With r2SCAN, we obtain for MgTi3Co4 (R-3m) (remark: doubtful) a net spin moment of 0.25 μB per atom.
With MACE-MPA-0 (machine-learned potential), we obtain for InSn3 (I-42d) an isotropic shear modulus μ (Hill approximation) of 7.96 GPa, a VRH-averaged elastic modulus E of 22.38 GPa, an elastic modulus C11 of 56.34 GPa, an elastic modulus C12 of 35.98 GPa, an elastic modulus C13 of 24.15 GPa and an elastic modulus C33 of 71.59 GPa.
With PBEsol, we obtain for RbCuF6 (R-3) (remark: doubtful: two programs disagree under PBEsol) an average volume per atom of 15.1 Å³/atom.
Calculations on Mn4NbPtC2 (Immm) with r2SCAN yield a calculated energy band gap of 0.00 eV.